Simulation summary

According to PBEsol, BaSrZrTiO6 (space group F-43m) (remark: doubtful: the cell and its end members may not have kept one structure) has an energy of mixing from BaSrTi2O6 and BaSrZr2O6 in the R3m structure of -0.539 meV/atom.